Computed values

## oxygen vacancy (V_O) in amorphous indium gallium zinc oxide with In:Ga:Zn = 1:1:2, averaged across sites
HSE06 (relaxed in HSE06) results
remark: a learned potential made the glass; not checked against measurements
minimum single-hop barrier for vacancy migration, q = +2: 0.69 eV

## a-Si3N4 slab terminated by NH2 (4.3 nm⁻²) and NH (4.3 nm⁻²), reaction [CHO2]* + Hf(NMe2)4 → NMe2* + [CHO2]Hf(NMe2)3 (Hf(NMe2)4 = tetrakis(dimethylamido)hafnium) at a full inhibitor layer of HCOOH (bound by HCOOH + NH2* → CHO2* + NH3; 4.3 per nm²), surface cell area 1.16 nm², p = 10 Pa
transition-state theory on rev-vdW-DF2//r2SCAN+rVV10 results
remark: not checked against measurements; an unconfirmed saddle; its edge-sharing tetrahedra may be unusually reactive; one patch of a glass that a learned potential made; other bonds change too; the slab has a lower form; with estimated vibrations
base-10 logarithm of the unimolecular rate constant from the adsorbed state in s⁻¹ at 250 °C: 3.3

## transfer of one H atom from adsorbed cyclo[CH(SiH2)CHCHCHCH] to the surface, giving cyclo[CH(SiH)CHCHCHCH]*, on the silicon-terminated (110) facet of Mo3Si
harmonic transition-state theory on optB88-vdW//rev-vdW-DF2 results
remark: the same calculation in rev-vdW-DF2 missed its lab check on barriers
decadic logarithm of the forward rate coefficient in s⁻¹ at 200 °C: 9.6
decadic logarithm of the forward rate coefficient in s⁻¹ at 300 °C: 10.5
decadic logarithm of the forward rate coefficient in s⁻¹ at 400 °C: 11.2
log10 of the site-normalized backward rate constant in s⁻¹ at unit coverages, 300 °C: 13.1

## hydrolytic cleavage of the Si-Si bond of SiH2(OH)-SiH2OH in liquid water (cluster model for Si), associative mechanism, in pure water, 3 extra water molecules treated explicitly
ωB97M-V/SMD//B3LYP-D4 results
remark: this method missed its lab check; in ωB97M-V/SMD it lies below a neighboring minimum, so is no barrier from that side
Gibbs free energy of the first transition state (Si-O bond formation and 2 H transfers) relative to the separated reactants at 25 °C: 87.8 kJ/mol

## amorphous In-Ga-Zn oxide (In:Ga:Zn = 1:3:2), In atom (bonded to 5 O at 2.08 to 2.20 Å), defect-free, quenched sample 5
LAK on r2SCAN geometries results
remark: such values missed their lab check, which had only other elements; a learned potential made the glass
C_Q(¹¹⁵In): -121 MHz

## α-quartz SiO2(0001) with 9.7 geminal silanols per nm², after adsorbing 5.6 HCl per nm², reaction HCl(g) → HCl(surface, split or whole), 1.44 nm² cell
r2SCAN+rVV10 results
remark: not checked against measurements
mean reaction energy between zero coverage and this coverage: -0.34 eV
mean ΔE_rxn from 4.2 nm⁻² up to this coverage: -0.26 eV

## gas-phase dissociative ionization e⁻ + VO(OiPr)3 → VO(OiPr)2 + OiPr⁺ (rearranged) + 2 e⁻
PBE0-D3(BJ)//ωB97X-D3(BJ) results
remark: not checked against measurements
Eth (thermochemical, 0 K): 9.23 eV

## clean Cu(111), reaction C6H4N3* + H2O → benzotriazole + OH* at a full inhibitor layer of benzotriazole (bound by benzotriazole → C6H4N3* + ½ H2; 4.7 per nm²), surface cell area 1.48 nm², p = 10 Pa
transition-state theory on optB88-vdW//r2SCAN+rVV10 results
remark: r2SCAN+rVV10 missed its lab check on layers' densities and losses; includes a rearrangement of the surface
Ea(from adsorbed state, 250 °C) in the Arrhenius rate law: 0.02 eV
base-10 logarithm of the unimolecular rate constant from the adsorbed state in s⁻¹ at 250 °C: 13.0